Computed values

amorphous indium gallium zinc oxide with an atomic ratio of In:Ga:Zn = 1:1:2, O atom (bonded to 3 Zn; to 4 Zn without the defect; 2.08 Å from the defect) at an O vacancy (charge +2; the missing O was bonded to 1 In and 3 Zn; nearest metals Zn at 2.0 Å, Zn at 2.0 Å, Zn at 2.3 Å, In at 2.4 Å and In at 3.3 Å)
functional: DFT (r2SCAN)
remark: such values missed their lab check; a learned potential made the glass; includes a lasting rearrangement of the glass
C_Q(¹⁷O): 4.15 MHz
EFG asymmetry parameter η: 0.52

non-crystalline Ga-Zn oxide of metal composition Ga:Zn = 2:1, O atom (bonded to 2 Ga and 1 Zn; 3.40 Å from the defect) at an O vacancy holding one H (charge -1; as H on metal; the missing O was bonded to 2 Ga and 1 Zn; nearest metals Ga at 1.3 Å, Ga at 2.0 Å, Zn at 2.1 Å, Ga at 3.1 Å and Ga at 3.3 Å)
functional: LAK on r²SCAN geometries
remark: such values missed their lab check; a learned potential made the glass; metals trap two of the electrons, and in HSE06 such forms are almost never as stable as charge +1
C_Q(¹⁷O): 4.88 MHz

non-crystalline In-Zn oxide of metal composition In:Zn = 5:1, O atom (bonded to 4 In; 3.30 Å from the defect) at interstitial H (charge -1; as a hydroxyl; nearest metals In at 2.7 Å, In at 2.8 Å, In at 2.8 Å, In at 2.8 Å and In at 2.9 Å)
functional: DFT (r2SCAN)
remark: such values missed their lab check; a learned potential made the glass; metals trap two of the electrons, and in HSE06 such forms are almost never as stable as charge +1; includes a lasting rearrangement of the glass
C_Q(¹⁷O): 2.96 MHz
EFG asymmetry parameter η: 0.81

amorphous indium gallium zinc oxide with an atomic ratio of In:Ga:Zn = 1:2:1, O atom (bonded to 2 In and 1 Zn; 3.66 Å from the defect) at interstitial H (charge -1; as H on metal; nearest metals Zn at 1.6 Å, In at 2.2 Å, Ga at 2.2 Å, Ga at 3.3 Å and Zn at 3.6 Å)
functional: DFT (r2SCAN)
remark: such values missed their lab check; a learned potential made the glass; usually not the lowest form at this charge; includes a lasting rearrangement of the glass
C_Q(¹⁷O): 5.56 MHz
EFG asymmetry parameter η: 0.39

amorphous InGaZnO4, O atom (bonded to 1 In, 1 Ga and 2 Zn; 2.97 Å from the defect) at an O vacancy holding one H (charge +1; as H on metal; the missing O was bonded to 1 Ga and 2 Zn; nearest metals Ga at 1.7 Å, Zn at 2.2 Å, Zn at 2.3 Å, Ga at 3.2 Å and Ga at 3.4 Å)
functional: DFT (r2SCAN)
remark: such values missed their lab check; a learned potential made the glass
C_Q(¹⁷O): -2.91 MHz
EFG asymmetry parameter η: 0.48

amorphous indium gallium zinc oxide with an atomic ratio of In:Ga:Zn = 2:1:1, O atom (bonded to 2 In and 1 Zn; 2.81 Å from the defect) at an O vacancy (charge +2; the missing O was bonded to 2 In and 1 Zn; nearest metals In at 2.2 Å, Zn at 2.4 Å, In at 2.4 Å, In at 3.1 Å and Zn at 3.2 Å)
functional: LAK on r²SCAN geometries
remark: such values missed their lab check; a learned potential made the glass
C_Q(¹⁷O): 2.81 MHz

amorphous In2O3, O atom (bonded to 4 In; 3.49 Å from the defect) (the lower in coupling of 2 such) at interstitial H (charge +1; as a hydroxyl; nearest metals In at 2.4 Å, In at 2.4 Å, In at 2.8 Å, In at 2.9 Å and In at 3.3 Å)
functional: LAK on r²SCAN geometries
remark: such values missed their lab check; a learned potential made the glass; the sign means little, as η is near 1
C_Q(¹⁷O): -2.24 MHz

amorphous indium gallium zinc oxide with an atomic ratio of In:Ga:Zn = 2:3:1, O atom (bonded to 1 In and 2 Ga; 3.84 Å from the defect) at interstitial H (charge +1; as a hydroxyl; nearest metals Ga at 2.4 Å, In at 2.4 Å, Zn at 2.5 Å, Ga at 2.6 Å and Ga at 2.9 Å)
functional: HSE06 on r²SCAN geometries
remark: such values missed their lab check; a learned potential made the glass
C_Q(¹⁷O): 4.37 MHz

non-crystalline Ga-Zn oxide of metal composition Ga:Zn = 5:1, O atom (bonded to 3 Ga; 2.42 Å from the defect) at interstitial H (charge -1; as H on metal; nearest metals Ga at 1.7 Å, Ga at 2.0 Å, Ga at 2.2 Å, Ga at 2.7 Å and Ga at 2.9 Å)
functional: DFT (r2SCAN)
remark: such values missed their lab check; a learned potential made the glass; usually not the lowest form at this charge
C_Q(¹⁷O): 5.81 MHz
EFG asymmetry parameter η: 0.66

amorphous indium gallium zinc oxide with an atomic ratio of In:Ga:Zn = 1:3:2, O atom (bonded to 1 In, 1 Ga and 2 Zn; 2.53 Å from the defect) at an O vacancy (charge 0; the missing O was bonded to 1 In and 2 Ga; nearest metals Ga at 1.5 Å, Ga at 1.6 Å, In at 2.7 Å, Zn at 3.3 Å and In at 3.5 Å)
functional: HSE06 on r²SCAN geometries
remark: such values missed their lab check; a learned potential made the glass
C_Q(¹⁷O): 2.50 MHz

amorphous Ga2O3, O atom (bonded to 3 Ga; 1.80 Å from the defect) at an O vacancy holding two H (charge +2; as one H on metal and a hydroxyl; the missing O was bonded to 3 Ga; nearest metals Ga at 1.8 Å, Ga at 1.8 Å, Ga at 2.6 Å, Ga at 3.1 Å and Ga at 3.5 Å)
functional: LAK on r²SCAN geometries
remark: such values missed their lab check; a learned potential made the glass; the sign means little, as η is near 1
C_Q(¹⁷O): 3.73 MHz

amorphous indium gallium zinc oxide with an atomic ratio of In:Ga:Zn = 5:1:6, O atom (bonded to 4 In at 2.09 to 2.45 Å), quenched structure 3, no defects
functional: HSE06 on r²SCAN geometries
remark: such values missed their lab check; a learned potential made the glass
C_Q(¹⁷O): -2.66 MHz